Computed values

[DFT-r2SCAN] TiO2 (P42/mnm), rutile-type structure, in tension along [001], other stresses relaxed (remark: past the first instability in r2SCAN): length of the most stretched Ti–O bond at 15% tensile strain = 2.087 Å, length of the most stretched Ti–O bond at 17.5% tensile strain = 2.113 Å, length of the most stretched Ti–O bond at 20% tensile strain = 2.140 Å, length of the most stretched Ti–O bond at 22.5% tensile strain = 2.168 Å, length of the most stretched Ti–O bond at 25% tensile strain = 2.197 Å, length of the most stretched Ti–O bond at 27.5% tensile strain = 2.226 Å